Calculated properties

formula & symmetry & theory & average volume per atom [Å³ per atom] \\
\hline
SnGe$_2$SeTe$_2$ & Cm, #8 & DFT-r2SCAN & 28 \\